Calculated properties

Ag4Br3Cl [#215]; HSE06+D3(BJ) (remark: doubtful: it includes the strain energy of another functional's geometry); energy of mixing from AgBr and AgCl in the F-43m structure 0.856 meV/atom